Calculated properties

| formula | symmetry | system | functional | work function φ [eV] |
|---|---|---|---|---|
| Nd5GaBi3 intermetallic | P63/mcm | (10-10) slab | r2SCAN+rVV10 | 3.8 |
| zirconium cobalt silicide (Zr2Co3Si5) | Ibam | (021) slab | DFT (r2SCAN) | 4.5 |
| TiNi2Cu | Pmmn | (001) surface, no spin | r2SCAN+rVV10 | 4.8 |
| padmaite (BiPdSe) | - | (100) slab | RPBE | 4.4 |